Simulation summary

GaB5P6 in P3m1
functional: GFN1-xTB (tight binding)
density of states within about 0.4 eV of the Fermi level: 0.061 states/eV per atom

HfZrTaSe6 in R3
functional: HSE12s
density of states within about 0.4 eV of the Fermi level: 0.336 states/eV per atom

Nb2CSe2, P_C center in a sheet, 1 in 9
functional: r2SCAN+SOC
density of states within about 0.4 eV of the Fermi level: 0.217 states/eV per atom

AgPt3Au4Al8 in P1
functional: AM05
density of states within about 0.4 eV of the Fermi level: 0.209 states/eV per atom